Computed values

r2SCAN+rVV10, from the Fermi surface run on ZrTe₃ in P2₁/m finished: mean plasma frequency = 3.33 eV
r2SCAN, from the Fermi surface run on PaTcGe in Pnma finished: mean plasma frequency = 1.64 eV
r2SCAN+rVV10, from the Fermi surface run on Lu2SbSe in R-3m finished: mean plasma frequency = 4.53 eV
r2SCAN, from the Fermi surface run on NdNiAl₄Ge₂ in R3̄m finished: mean plasma frequency = 3.42 eV
r2SCAN+rVV10, from the Fermi surface run on Sr7Ge5N4 in P21/m finished: mean plasma frequency = 2.09 eV
r2SCAN, from the Fermi surface run on TaNbO₃F₃ in R3m finished: mean plasma frequency = 2.76 eV
r2SCAN, from the Fermi surface run on 4Hb-TaS₂ finished: mean plasma frequency = 3.53 eV
r2SCAN, from the Fermi surface run on PdAu₃H in P4/nmm finished: mean plasma frequency = 7.02 eV
r2SCAN+rVV10, from the Fermi surface run on Ba₂BiF₂ in I4/mmm finished: mean plasma frequency = 3.79 eV
r2SCAN, from the Fermi surface run on AlGe in Pmma finished: mean plasma frequency = 5.27 eV
r2SCAN+rVV10, from the Fermi surface run on LuBiSe₂ in R3̄m finished: mean plasma frequency = 3.83 eV
r2SCAN+rVV10, from the Fermi surface run on Ag₂ZnGa in Pmm2 finished: mean plasma frequency = 7.94 eV
r2SCAN+rVV10, from the Fermi surface run on Ba₂MgTaO₆ in Fm3̄m finished: mean plasma frequency = 1.84 eV
r2SCAN, from the Fermi surface run on TiMo2 in I4/mmm finished: mean plasma frequency = 6.10 eV
r2SCAN+rVV10, from the Fermi surface run on TlBi₂Te₃ in P3̄m1 finished: mean plasma frequency = 3.88 eV
r2SCAN+rVV10, from the Fermi surface run on Dy₆MgSc₂HfS₁₄ in P2/m finished: mean plasma frequency = 1.82 eV
r2SCAN, from the Fermi surface run on LaRu4P12 in Im-3 finished: mean plasma frequency = 1.55 eV
r2SCAN, from the Fermi surface run on Po2Te in P-3m1 finished: mean plasma frequency = 6.74 eV
r2SCAN, from the Fermi surface run on Pa3Tc2CoSn3 in P-62m finished: mean plasma frequency = 2.07 eV
r2SCAN, from the Fermi surface run on ScWC2 in P63/mmc finished: mean plasma frequency = 4.22 eV
r2SCAN+rVV10, from the Fermi surface run on Sc3Zr2 in Cmcm finished: mean plasma frequency = 2.52 eV
r2SCAN+rVV10, from the Fermi surface run on Sm₃Ni₆Sb₅ in Pmmn finished: mean plasma frequency = 2.83 eV
r2SCAN, from the Fermi surface run on Ti₃Mo₅Rh₂ in P4/mmm finished: mean plasma frequency = 3.83 eV
r2SCAN, from the Fermi surface run on Ga₂SiAs in P4̄m2 finished: mean plasma frequency = 4.53 eV
r2SCAN+rVV10, from the Fermi surface run on In₃SbTe₂ in Immm finished: mean plasma frequency = 5.82 eV
r2SCAN, from the Fermi surface run on LiNdTe5Se in Pmmn finished: mean plasma frequency = 7.14 eV
r2SCAN, from the Fermi surface run on CaGe₂ in P3̄m1 finished: mean plasma frequency = 1.74 eV
r2SCAN, from the Fermi surface run on HfZn₂In in P4/mmm finished: mean plasma frequency = 5.17 eV
r2SCAN+rVV10, from the Fermi surface run on Hf₄S₇Cl in P3m1 finished: mean plasma frequency = 2.19 eV
r2SCAN, from the Fermi surface run on Pt₂Au₄In in I4/mmm finished: mean plasma frequency = 6.96 eV
r2SCAN+rVV10, from the Fermi surface run on KBaHfWO₆ in F4̄3m finished: mean plasma frequency = 3.53 eV
r2SCAN, from the Fermi surface run on cubic perovskite KBiO₃ in Pm3̄m finished: mean plasma frequency = 2.52 eV